Calculated properties

According to GGA-PBE, the (110) surface plane of tetragonal SnPbTe2 (P4/mmm, tetragonal) (9.7 Å thick) has an electron affinity χ of 3.83 eV.
According to r2SCAN+rVV10, a neutral Mg-site vacancy (V_Mg) in brucite (H2MgO2) (45 atoms/cell) has a M_tot per cell of 2 μ_B and a largest single-site spin moment (m_max) of 0.092 μ_B.
According to MACE-MPA-0 (machine-learned potential), orthorhombic Ga4P2NAs (Ima2, orthorhombic) has an enthalpy of formation of -0.26 eV/atom.
According to PBE+D3(BJ), cubic Cs2BrCl (Fm-3m, cubic) has an enthalpy of formation of -2.05 eV/atom.